Computed values

Fe₄HfSi₃ (space group P4/mmm, #123) (-3% biaxial strain in the (001) plane) was studied in r2SCAN meta-GGA (remark: without LO-TO splitting), where its maximum zone-center phonon frequency (no LO-TO splitting) equals 452 1/cm.

SrIrZn₂ (space group R3m, #160) (-4.5% biaxial strain in the (0001) plane, other dimensions held) was studied in SG4 (remark: without LO-TO splitting), where its maximum zone-center phonon frequency (no LO-TO splitting) equals 293 1/cm.

Within SevenNet-l3i5 (machine-learned potential), ScNbS4 (space group P2/c) (remark: without LO-TO splitting) is found to have a maximum zone-center phonon frequency (no LO-TO splitting) of 377 1/cm.

HfTi3Si2C6 (space group P3m1) was studied in GGA-PBEsol (remark: without LO-TO splitting), where its maximum zone-center phonon frequency (no LO-TO splitting) equals 790 1/cm.